DFT results

SiH₃I(a) → SiH₃(a) + I(a) on the Si-terminated (101̄2) face of TaSi₂; harmonic transition-state theory on optB88-vdW//rev-vdW-DF2 (remark: the same calculation in rev-vdW-DF2 missed its lab check on barriers; the surface itself rearranges; it probably has a faster way to split; the saddle is mainly another motion than the bond's breaking); log10(k_rev/s⁻¹) at 300 °C, per site at unit coverages 0.1
Si-O bond breaking by H2O, with assistance from HF, in the water-solvated Si(OSiH₃)(OH)₂-OSiH₃ cluster model of SiO₂, plus 3 explicit H2O, etchant conc. 1 M, proceeding associatively; ωB97M-V/C-PCM//B3LYP-D4 (remark: this method missed its lab check; the change with temperature is unreliable); log10 of the Eyring rate constant per bond (s⁻¹) at 80 °C and 1 M etchant -3.6
pristine tungsten (100) surface, one impact of a neutral 8 eV He atom, incident along the normal, on a line that passes 1.65 Å from W at the top and 1.80 Å from W at the top, slab at 0 K, at the moment of the greatest force on the projectile; r2SCAN+rVV10 on r2SCAN geometries (remark: not checked against measurements; one trajectory, not a mean); potential energy U, with U = 0 for the slab at rest and the projectile infinitely far away 7.43 eV
amorphous Ta₂N with one added Na atom, starting positions at the largest voids, after relaxation, mean over sites; RPBE on r2SCAN geometries (remark: not checked against measurements; a learned potential made the glass; the glass settled further at some sites); solution energy referenced to bulk Na 1.58 eV
product complex of the gas-phase reaction Si(CH3)3(OCH3) + Si(OH)2(OSiH3)2 → Si(CH3)3(OSi(OH)(OSiH3)2) + CH3OH, singlet; second reactant: a molecular model of a geminal silanol; surface modeled: silica; r2SCAN-D4//ωB97X-D3(BJ) (remark: not checked against measurements); enthalpy change from the free reactants at 298 K -59.0 kJ/mol
diamond cubic Si, nitrogen-vacancy pair (N_{Si}–V_{Si}), total magnetic moment 1 μB for q = 0 and 0 μB for q = -1; HISS (remark: the spin is unsure; such barriers missed their lab check, and real ones can be far lower); classical barrier for electron capture at charge state 0 (configuration-coordinate diagram) 0.01 eV; ΔE_b for e⁻ capture (Marcus), initial charge state 0 0.00 eV
wurtzite AlN with Sc on 27.1% of the cation sites, (0001) film at -1% biaxial strain, one quasi-random Al35Sc13N48 cell; r2SCAN+rVV10 (remark: not checked against measurements); a-axis length 3.196 angstrom; unit-cell parameter c 5.059 angstrom
elementary step cyclo[CH(O)CH₂CH₂CHCHCH₂CH₂CH]* → 1,5-COD* + O* over Ir(111), cod: 1,5-cyclooctadiene; r2SCAN+rVV10//rev-vdW-DF2 (remark: not checked against measurements); ΔE_rxn (species adsorbed separately) -0.24 eV
β-Si₃N₄(0001) surface terminated with 6.0 NH₂ and 6.0 NH per nm², band of the symmetric N-H stretch of weakly hydrogen-bonded NH2 bonded to Hf and Si (one mode per cell) at the reacting site after the step N-H* + Hf(OMe)4 → N-Hf(OMe)3* + MeOH, computational cell 1.5 nm² in area; r2SCAN+rVV10 (remark: such values missed their lab check in r2SCAN+rVV10; the product may have lower forms; rough for a hydrogen-bonded group); anharmonic wavenumber ν̃_anh (Morse approximation) 3322 cm⁻¹
amorphous mixed oxide of indium, gallium and zinc in the atomic proportions 2:1:1, H atom (neighbours Zn at 1.73 Å (which has 3 O), In at 1.95 Å (4 O), In at 2.28 Å (5 O); nearest O at 2.87 and 2.89 Å) at an O vacancy holding one H (charge -1; as H on metal; the missing O was bonded to 3 In and 1 Zn; nearest metals Zn at 1.9 Å, In at 2.2 Å, In at 2.2 Å, In at 2.8 Å and Zn at 3.5 Å); HSE06 on r2SCAN geometries (remark: such values missed their lab check, which had only other elements; a learned potential made the glass; it may ionize in a larger cell; metals trap two of the electrons, and in HSE06 such forms are almost never as stable as charge +1); quadrupolar coupling C_Q(²H) 0.042 MHz; electric-field-gradient (EFG) asymmetry η 0.62
surface reaction CH₃CO_ads → CH₃C_ads + O_ads on single-crystal Rh(111); optB88-vdW//rev-vdW-DF2 (remark: not checked against measurements); ΔE_rxn (species adsorbed separately) -0.31 eV
reaction RuCl₂* + H* → RuCl* + HCl* on the Ru(0001) surface; optB88-vdW//rev-vdW-DF2 (remark: this method puts whole depositions too far uphill); ΔE_rxn (species adsorbed separately) 1.63 eV
Ca substituting for Al at the (10-14) twin boundary in corundum Al2O3, q = -1, areal solute density of 1 per 0.67 nm²; DD-PBE0 (remark: not checked against measurements; no finite-size charge correction; the two grains differ in potential); minimum segregation energy over all sites, relative to a substitutional site in bulk Al₂O₃ (negative if bound) -2.01 eV
amorphous Si₄O₅N₂ with one added Mo atom, defect charge 0, ensemble average over cells; HSE06 on r2SCAN geometries (remark: not checked against measurements; a learned potential made the glass; a lower path may be missing); diffusion barrier for 10 Å of travel starting at the global-minimum site 3.71 eV
gas-phase reaction Mo(N(CH3)2)4 → MoH(N(CH3)2)3 + CH3NCH2; r2SCAN-D4//PBE0-D3(BJ) (remark: the same calculation in ωB97M-V missed its lab check on main-group barriers; the saddle lies below the separated products; the products need a change of spin); activation enthalpy of an individual reaction step at 298 K 95.0 kJ/mol
interstitial O in loosely packed, low-density amorphous InGaZnO₄ (4.75 g/cm³), at a site where it rests at charge 0 as a peroxide ion, with O bonded to Ga at 1.90 Å, In at 2.28 Å, and O bonded to Zn at 2.15 Å, In at 2.25 Å, In at 2.26 Å; HSE06 (relaxed in HSE06) (remark: a learned potential made the glass; not checked against measurements, and a related check on crystals missed; one site in one model; includes a lasting rearrangement of the glass); correlation energy U -0.78 eV
amorphous indium gallium zinc oxide (In:Ga:Zn = 1:4:1 in atomic ratio) with interstitial oxygen, incorporated as peroxide when the defect charge is 0, one O forming bonds of 2.19 and 2.19 Å to In, the other of 1.87 Å to Ga and 2.27 Å to In; r2SCAN (remark: a learned potential made the glass; not checked against measurements, and a related check on crystals missed; one site in one model; includes a lasting rearrangement of the glass); trap level E_t − E_v (2-/0) 0.45 eV
4H-SiC, zinc dopant on a carbon site (Zn_{C}), at the 2b Wyckoff position with 4 Si nearest neighbours, average distance 1.88 Å; DD-RSH-CAM (remark: a further charge may be stable); highest thermodynamically stable charge state 4 e; minimum stable charge q_min -2 e
single gas-phase pair of neutral Te and Cs atoms, lowest-energy spin-unrestricted solution found; scalar-relativistic r2SCAN; N↑ − N↓ at 1.6 Å separation 1; N↑ − N↓ at 1.8 Å separation 1; N↑ − N↓ at 2 Å separation 1; N↑ − N↓ at 2.2 Å separation 1; N↑ − N↓ at 2.4 Å separation 1; N↑ − N↓ at 2.6 Å separation 1
amorphous mixed oxide of indium, gallium and zinc in the atomic proportions 4:2:3, Ga atom (bonded to 4 O; 3.02 Å from the defect) at an O vacancy holding one H (charge +1; as H on metal; the missing O was bonded to 3 In; nearest metals In at 2.0 Å, In at 2.2 Å, In at 2.2 Å, Ga at 3.0 Å and Zn at 3.1 Å); LAK on r2SCAN geometries (remark: such values missed their lab check; a learned potential made the glass); ⁷¹Ga QCC (C_Q) 13.0 MHz
interstitial H in amorphous In-Ga-Sn-Zn oxide (In:Ga:Sn:Zn = 2:1:1:2), OH species in charge state -1, O–Zn bond length 1.98 Å, O–In bond length 2.08 Å, nonbonded H···O 1.98 Å to the next O; r2SCAN (remark: a learned potential made the glass; this method's wavenumbers just missed their lab check); calculated harmonic O-H stretch frequency 3464 cm⁻¹; O-H bond length 0.979 angstrom; QTAIM charge of H 0.61 e
hydroxylated monoclinic HfO2(-111), with 2.3 terminal OH and 2.3 bridging OH per nm², band of the O-H stretch of OH bonded to Hf (one mode per cell) at the reacting site before the step O-H* + HfBr4 → O-HfBr3* + HBr, 1.3 nm² cell; PBEsol; average length of the stretching bonds 0.972 angstrom
InF₃ (011̄2), ligand transfer F* + SiHCl(CH3)2 → Cl* + SiHF(CH3)2, which hands Cl to a top In atom (originally bonded to 6 F), periodic surface cell, 1.17 nm² in area; HSE06-D3(BJ)//r2SCAN+rVV10 (remark: r2SCAN+rVV10 missed its lab check on barriers); intrinsic activation energy (relative to the adsorbed reactant) 0.23 eV; ΔE_TS (relative to the separated reactants) -0.28 eV; barrier for the reverse step, starting from the adsorbed products 0.94 eV; overall barrier including desorption (largest rise from any state to a later one) 0.48 eV
gaseous In(NHMe)3⁻, doublet, anion of: tris(methylamido)indium; ωB97X-D3(BJ); Hirshfeld partial charge on indium 0.23 e; Hirshfeld charge on each methylamido ligand -0.41 e; Hirshfeld spin density on In 0.65; Hirshfeld spin population on each methylamido ligand 0.12